DFT results

LC-ωPBE-D3(BJ)/SMD//B3LYP-D4 with no outer waters gives the aqueous conversion of [Cu(CH3O3S)(H2O)5]⁺ (octahedral, doublet, ligand bound by 1 sulfuryl O) to [Cu(CH3O3S)(H2O)3]⁺ (square planar, doublet, ligand bound by 1 sulfuryl O) (balanced by liquid water; ligand, in any protonation state: methanesulfonate) (remark: not checked against measurements) a change in standard Gibbs free energy at 25 °C of 9.7 kJ mol⁻¹.

transition-state theory on r2SCAN+rVV10 gives the reaction Mo(cht)(CO)3 → Mo(cht)(CO)2* + CO (Mo(cht)(CO)3 = tricarbonyl(cycloheptatriene)molybdenum) at a full inhibitor layer of (dimethylamino)trimethylsilane (bound by SiMe3(NMe2) + H* → SiC3H9* + C2H7N; 2.8 per nm²) on amorphous SiO2 surface bearing 4.1 OH groups per nm² (1.45 nm² periodic slab, gas held at 10 Pa) (remark: not checked against measurements; a spectator ligand has slipped on or left its metal; from a constrained structure, not a true saddle; one patch of a glass that a learned potential made; the slab has a lower form; with estimated vibrations) a log10 of the pre-exponential factor for the reaction from the adsorbed state in s⁻¹ at 250 °C of 12.8 and a log10(k/s⁻¹) from the adsorbed state at 250 °C of -16.4.

LAK on r2SCAN geometries predicts that an In atom (bonded to 6 O; 3.44 Å from the defect) at interstitial H (charge -1; as H on metal; nearest metals In at 1.9 Å, In at 1.9 Å, In at 2.7 Å, In at 2.7 Å and In at 3.4 Å) in In2O3 in the amorphous phase (remark: such values missed their lab check, which had only other elements; a learned potential made the glass; usually not the lowest form at this charge; includes a lasting rearrangement of the glass) has a C_Q(¹¹⁵In) of -145 MHz.

LAK on r2SCAN geometries predicts that an O atom (bonded to 3 In and 1 Ga; 3.20 Å from the defect) at an O vacancy (charge 0; the missing O was bonded to 3 In and 1 Ga; nearest metals Ga at 1.5 Å, In at 1.8 Å, In at 2.4 Å, In at 3.3 Å and Ga at 3.3 Å) in amorphous ternary oxide containing indium and gallium in a mole ratio of 3 to 1 (remark: such values missed their lab check; a learned potential made the glass) has a C_Q(¹⁷O) of 2.64 MHz.

harmonic transition-state theory on r2SCAN+rVV10//rev-vdW-DF2 gives the reaction CH3C* → CH2C* + H* on Ir(211) (remark: the same calculation in rev-vdW-DF2 missed its lab check on barriers) a log10 k_fwd (s⁻¹) at 200 °C of 8.3, a log10 k_fwd (s⁻¹) at 300 °C of 9.0, a log10 k_fwd (s⁻¹) at 400 °C of 9.5 and a log10 of the reverse rate constant in s⁻¹ at 300 °C, per site at unit coverages of 6.0.

HSE06 on r2SCAN geometries predicts that a Ga atom (bonded to 4 O at 1.84 to 1.88 Å) in low-density amorphous structure of InGaZnO4 at 5.53 grams per cubic centimetre (non-defective cell, melt-quench realization 5) (remark: such values missed their lab check; a learned potential made the glass) has a ⁷¹Ga quadrupole coupling C_Q (eQV_zz/h) of 13.1 MHz.

r2SCAN molecular dynamics predicts that the recoil ejection of MoO from the surface of monolayer of MoS2, then modified (S replaced by O: 2.9 per nm²) (kick along the outward normal to the group MoO as a whole with ligands that it shared with its neighbours, which has 4 Mo-S, 1 Mo-O and 2 O-Mo bonds to the surface and whose Mo lies 1.66 Å below the highest atom, 1.40 nm² cell at 0 K, one trajectory after a recoil of 19.29 eV) has a net restoring force F acting on the recoiling MoO at 95.3 fs of 5.34 eV/Å, a net restoring force F acting on the recoiling MoO at 118.99 fs of 0.42 eV/Å, a net restoring force F acting on the recoiling MoO at 144.76 fs of 2.68 eV/Å, a net restoring force F acting on the recoiling MoO at 183.36 fs of -0.85 eV/Å and a net restoring force F acting on the recoiling MoO at 220.67 fs of 0.61 eV/Å.

LC-ωPBE-D3(BJ)/SMD//B3LYP-D4 with no outer waters gives the half-reaction [VOCl(H2O)4]⁺(aq) + H⁺(aq) + e⁻ → [VCl(OH)(H2O)4]⁺(aq) (remark: the same calculation in ωB97M-V/SMD missed its lab check; the method's mean absolute error on like measurements is 0.44 V) a standard electrode potential relative to the standard hydrogen electrode (SHE) of 0.54 V.

HSE predicts that a Se_C center in 4H-SiC (at the h site of C, total magnetic moment 1 μ_B for q = +1 and 0 μ_B for q = 0) (remark: such values missed their lab check) has a PL FWHM (0 K, hole capture, initial charge 0) of 0.47 eV.

transition-state theory on r2SCAN+rVV10 gives (2,4-dimethylpentadienyl)(ethylcyclopentadienyl)ruthenium adsorbed on a full inhibitor layer of bis(dimethylamino)dimethylsilane (bound by SiMe2(NMe2)2 → SiC6H17N2* + ½ H2; 1.9 per nm²) on bare Ru(0001) (1.57 nm² cell) (remark: not checked against measurements; with estimated vibrations) an Arrhenius activation energy for molecular desorption (250 °C) of 0.71 eV, a base-10 logarithm of the Arrhenius A factor for non-dissociative desorption in s⁻¹ at 250 °C of 18.9, a decadic logarithm of the molecular desorption rate constant in s⁻¹ at 150 °C of 10.5 and a decadic logarithm of the molecular desorption rate constant in s⁻¹ at 250 °C of 12.1.

RPBE predicts that a 2-atom Pd cluster on W(110) (lowest form found, unreacted with the surface) (remark: the same calculation in r2SCAN+rVV10 missed its lab check; this method wrongly makes the bulk metal magnetic) has a formation energy per metal atom (reference: bulk metal) of -0.89 eV.

PBE0-D3(BJ)//ωB97X-D3(BJ) predicts that dissociative electron attachment to gas-phase GeCl2Br yielding Cl⁻ and GeClBr (remark: not checked against measurements) has a thermodynamic threshold energy at 0 K of -1.44 eV.